DFT results

Within rVV10, a sheet of NbSn3S8 (P2/m) (2 layers) is found to have a theoretical band gap of 0.0 eV. The (001) surface of Zr4Ag (I4/mmm) (10.6 Å film) was studied in HISS, where its theoretical band gap equals 0.0 eV. the ZrIrCoZn (110) surface (F4̄3m) (10.8 Å film) was studied in HISS+SOC, where its theoretical band gap equals 0.0 eV. ScSb₃Se₄Te₂ (Pm) was studied in LDA, where its theoretical band gap equals 0.6 eV.